Crystal; System; Functional; Remark; Deformation energy of the surface [eV]; Deformation energy of the adsorbate [eV]; Interaction energy of the deformed adsorbate and surface [eV]; Nonlocal dispersion term of the adsorption energy [eV]
acetic acid adsorbed on GaN(0001), with H on three in four of the top Ga atoms; intact molecule, surface coverage 0.95 nm^-2; r2SCAN+rVV10; "the slab has an unscreened polarization field; at best metastable, as a reacted form is lower in r2SCAN+rVV10"; 0.22; 0.17; -2.06; -0.27